{"compound": "CsAsTeO6", "space_group": "P312", "method": "DFT-HSE06", "theoretical band gap [eV]": 4.79}
{"compound": "Li₂SrSiS₄", "space_group": "I4̄2m", "method": "DFT-r2SCAN", "bulk modulus [GPa]": 47}
{"compound": "NiSbO4", "space_group": "I41md", "method": "DFT-r2SCAN", "bulk modulus [GPa]": 200}
{"compound": "Ba8Bi4O17", "space_group": "Cm", "method": "GW (G0W0@r²SCAN)", "theoretical band gap [eV]": 2.32}
{"compound": "AlSiSe₃", "space_group": "P3̄1m", "method": "r²SCAN+rVV10", "density [g/cm³]": 4.25, "energy above competing phases [meV/atom]": 1, "cohesive energy [eV/atom]": 4.06}
{"compound": "Ti₃SbN(1 3 1) surface", "space_group": "Cmcm", "method": "DFT-r2SCAN", "surface energy [J/m²]": 1.39}
{"compound": "AlGeO₃", "space_group": "P3̄1m", "method": "DFT-r2SCAN", "volume [Å³ per atom]": 11.7}
{"compound": "PdSi₂ (palladium silicide)", "space_group": "Fm3̄m", "method": "the RPA on the bulk modulus (on r²SCAN's orbitals)", "bulk modulus by the RPA [GPa]": 137}